| Formula | Symmetry | Theory | Remark | Energy of formation [eV/atom] |
|---|---|---|---|---|
| lead cadmium sulfide (Pb4CdS5) | Immm | vdW-DF3-opt1 | doubtful: it includes the strain energy of another functional's geometry | -0.65 |
| barium gold germanide (BaAuGe2) | Cmcm | TM | doubtful: it includes the strain energy of another functional's geometry | -0.54 |